Within DFT-r2SCAN, Sn₂ZrHf₅Ge [Amm2] is found to have a DOS within ~0.4 eV of E_F of 0.422 states/eV per atom. Within DFT-PBEsol, BaSbAsP [C2] is found to have a volume per atom of 28 A^3/atom. Within HISS, a neutral Te vacancy (site 3 of 4) in InBi4Te7 [P-3m1] (36-atom cell) is found to have a DOS within ~0.4 eV of E_F of 0.237 states/eV per atom. Pd₂Sc₃ [P4/mmm] was studied in DFT-r2SCAN, where its a equals 3.291 Å, its c-axis length equals 17.88 Å, its ρ_calc equals 5.962 g/cm³, its nearest-neighbor distance averaged over all atoms equals 2.892 Å and its minimum atomic pair distance r_min equals 2.846 Å. NiCu2Al [R3m] was studied in PET-OMat-S (machine-learned potential), where its compression modulus equals 136 GPa. Neutral interstitial nitrogen in ordered In₀.₄Ga₀.₆N [Cm] (supercell size: 30 atoms) was studied in DFT-r2SCAN, where its maximum host-atom displacement Δr_max equals 0.761 Å. A neutral vacancy on the rubidium sublattice in Ag₃K₂RbSb₂ [R3̄m] (supercell size: 32 atoms) was studied in DFT-r2SCAN, where its mean outward NN displacement Δr around the defect equals -0.025 Å and its maximum host-atom displacement Δr_max equals 0.214 Å. Sr4Ca3Au2 [C2/m] was studied in PET-MAD-S 1.6 (machine-learned potential), where its enthalpy of formation equals -0.4 eV/atom. Within DFT-HSE06, Ru₃Sc₃Ge₂Si (101̄0) [P6̄2m] (17.9 Å slab) is found to have a DOS within ~0.2 eV of E_F of 0.207 states/eV per atom. Antimony at the tin position (site 4 of 6) in Sn₆Ge₅Si [P3m1] (1-in-24 replacement) was studied in r²SCAN+D3(BJ), where its DOS within ~0.4 eV of E_F equals 0.174 states/eV per atom. O substituting for C in Mo2Ga2C [P63/mmc] (12.5% O) was studied in DFT-PBEsol, where its DOS within ~0.4 eV of E_F equals 0.419 states/eV per atom. Within DFT-PBEsol, the (100) surface of MgRu2Ge2 [I4/mmm] (6.3 Å film) is found to have a work function Φ of 4.5 eV. Within DFT-r2SCAN, a neutral magnesium-on-scandium antisite defect in Pd₆ScMg [P4/mmm] (supercell size: 32 atoms) is found to have a DOS within ~0.4 eV of E_F of 0.780 states/eV per atom. Within DFT-HSE06, S substituting for O (site 2 of 2) in LuGe2TaO8 [I-4] (1 in 16) is found to have an energy of substitution of 4.4 eV. Within DFT-r2SCAN, ordered PbS₀.₅Se₀.₅ [Fmmm] (remark: doubtful) is found to have a hole effective mass m_h* harmonically averaged over directions of 0.141 m_e. Germanium at the bismuth position in BiGaNi₅ [P4/mmm] (1-in-4 replacement) was studied in DFT-PBEsol, where its DOS within ~0.4 eV of E_F equals 0.777 states/eV per atom. Within SevenNet-0 (machine-learned potential), rhenium at the manganese position in AlAu₅Mn [P4/mmm] (1-in-4 replacement) is found to have an energy of substitution of 2.7 eV. Within DFT-r2SCAN, PtCo2CuRuAl5 [Cm] is found to have a DOS within ~0.4 eV of E_F of 0.577 states/eV per atom and an energy relative to the composition-weighted average of PtCo₂Cu₂Al₅ and PtCo₂Ru₂Al₅ in their C2/m forms of -1.757 meV atom⁻¹. Within r²SCAN+rVV10, a neutral Cd-on-Sn antisite (site 2 of 3) in CdSn3O4 [P21/m] (32-atom cell) is found to have a mean outward NN displacement Δr around the defect of 0.167 Å and a maximum host-atom displacement Δr_max of 0.455 Å. Phosphorus at the arsenic position (site 2 of 3) in Al₅InN₃As₃ [Cm] (1-in-9 replacement) was studied in r²SCAN50, where its calculated maximum gap around the Fermi energy equals 2.705 eV and its calculated E_gap (HOMO-LUMO) equals 2.705 eV. Within vdW-DF-cx, ScY₃La₁₂ [P4/mmm] is found to have a DOS within ~0.4 eV of E_F of 1.515 states/eV per atom. A neutral molybdenum-on-titanium antisite defect in RuMoTi₂ [P4/mmm] (vs. pure elements, 32 atoms/cell) was studied in DFT-HSE06 (remark: doubtful: it includes the strain energy of another functional's geometry), where its formation enthalpy equals 0.3 eV. A (110) slab of AlYLaMg (~8 Å thick, outermost La replaced by Ce) was studied in DFT-PBEsol, where its magnetic moment equals 0.2 Bohr magnetons per atom. Within HLE16, a neutral germanium-on-silicon antisite defect (site 1 of 5) in Ge₂Si₉C [Cm] (supercell size: 48 atoms) is found to have a calculated maximum gap around the Fermi energy of 0.997 eV and a calculated E_gap (HOMO-LUMO) of 0.997 eV.